Simulation summary

Calculations on Zn_In (site 1 of 3) in GaInSb2 [P1] (substituted fraction x = 1/6) with PET-OMAD-S (machine-learned potential) yield a substitutional energy of 0.3 eV.
Calculations on a ZnCuS2(11-20) slab [P3m1] (5.6 Å thick film) with PBE yield a work function of 5.8 eV.
Calculations on a Hf3CN2(010) slab [Immm] (9.1 Å thick film) with PBE yield a work function of 2.5 eV.
With r2SCAN+rVV10, we obtain for the (001) surface of PdSbSe [P213] (9.5 Å film) (remark: doubtful: it includes the strain energy of another functional's geometry) a γ_surf of 0.7 J m-2.
Calculations on Nb2AsP [Pc] with PET-OMAD-S (machine-learned potential) yield a volume of 16 Å³ per atom.
Calculations on InNiPdSb [Pmn2_1] with r²SCAN yield a lattice parameter a of 3.673 Å, a unit-cell edge length b of 6.292 Å, a c of 6.309 Å, a crystallographic density D_x of 9.150 g/cm^3, a mean nearest-neighbour distance of 2.593 Å and a shortest nearest-neighbor distance of 2.522 Å.
Calculations on Hf_Nb in rock-salt niobium carbide (substituted fraction x = 1/16) with r²SCAN yield an average DOS within approximately ±0.4 eV of the Fermi level of 0.348 states/eV per atom.
With PBE, we obtain for ZnIn2Te4 [I-4] (remark: doubtful) a static dielectric constant of 14.
With MACE-MPA-0 (machine-learned potential), we obtain for Ta2NaO6 [Fd-3m] a Poisson's ratio from the Hill-averaged bulk and shear moduli of 0.238, an isotropic aggregate V_P of 5.526 km s⁻¹, a transverse elastic wave velocity in the polycrystal of 3.241 km s⁻¹ and a θ_D^el of 418.3 K.
Calculations on BN [Fmm2] with SCAN yield a calculated largest E_g near the Fermi energy of 3.831 eV and a calculated ε(lowest unoccupied) − ε(highest occupied) of 3.831 eV. In experiments on BN (phase not stated), the band gap is 5.9 eV (298 K).
Calculations on a (100) film of Pt2GeSi (~7 Å slab cut parallel to {110} of the tetragonal parent structure, with Ta occupying the outermost Ge sites) with PBE yield an average DOS within approximately ±0.2 eV of the Fermi level of 0.451 states/eV per atom.
Calculations on Zr2IrAuSn2 [R3m] with PBEsol (remark: doubtful) yield a harmonic average of the effective mass of holes over crystal directions of 0.513 m₀.
Calculations on CoCuAl [F-43m] with PBE yield an average DOS within approximately ±0.2 eV of the Fermi level of 1.054 states/eV per atom, an average v_F of 2.569 10⁵ m/s, a degree of spin polarisation around E_F of -42.59 %, a Hill-averaged shear modulus G_H of 3.52 GPa, a VRH Young's modulus of 10.44 GPa and a single-crystal elastic constant C12 of 107.0 GPa.
Calculations on a neutral In interstitial in InN [I4/mmm] (under -0.75% of biaxial strain in the (001) plane, 32-atom cell) with PBE yield an average DOS within approximately ±0.4 eV of the Fermi level of 0.164 states/eV per atom.
With PBE, we obtain for the (110) surface of Ta3NbC4 [P4/mmm] (4.5 Å film) a work function of 3.3 eV.
Calculations on Ge2CSi3N8 [Pm] with LDA yield a heat of formation of -0.8 eV atom⁻¹.